Simulation summary

HSE06 run on Ti2PtCuAl2 (space group #187), -1.6% [1-100] uniaxial strain finished: density of states N(E) averaged over approximately EF ± 0.2 eV = 0.571 states/eV per atom, E(ε) − E(0) = 2.719 meV per atom, σ (uniaxial, tension positive) = -3.606 GPa